At the DFT-r2SCAN level, N substituting for O (3-fold site) in Na2MnTeO6 in R3 (1 in 24) (remark: doubtful) shows an energy of substitution of 4.37 eV.

According to r²SCAN+rVV10, a gold-on-cobalt substitution (Au_Co) in HfCo2Al5 in I4/mmm (1 in 8) (remark: doubtful: it includes the strain energy of another functional's geometry) has an energy of substitution of 0.71 eV.